We ran PET-OMat-S (machine-learned potential) on MnPdCo6 (P-6m2) and found that its bulk elastic modulus is 142 GPa.
We ran SevenNet-l3i5 (machine-learned potential) on Cd$_2$STe (I$\bar{4}$2d, no. 122) and found that its bulk elastic modulus is 43 GPa.
When Ga$_6$AlN$_7$ (I$\bar{4}$m2, no. 119) is calculated with SevenNet-l3i5+D3(BJ) (machine-learned potential), the bulk elastic modulus is 181 GPa.
We ran r²SCAN+D3(BJ) on Zr$_2$SeS$_3$ (Pm, no. 6) and found that its bulk elastic modulus is 36 GPa.